Computed values

Task: estimate the GGA-PBEsol result for a gold atom occupying an indium lattice site in IGZO (space group R3m) (modeled as ordered, uncharged defect) (remark: its small supercell probably lowers the symmetry).
Answer: smallest eigenvalue of the on-site force-constant matrix of Au 13.0 eV/Å², intermediate principal value of the onsite force-constant tensor Φii of the gold atom 31.5 eV/Å² and Au self-force constant along the stiffest principal axis 34.3 eV/Å²